DFT results

alpha-quartz GeO2 (P3121), interstitial Fe | HSE | Fe–O nearest-neighbour bond length for charge +3 2.01 Å | Fe–O nearest-neighbour bond length for charge +2 2.00 Å | Fe–O nearest-neighbour bond length for charge 0 1.87 Å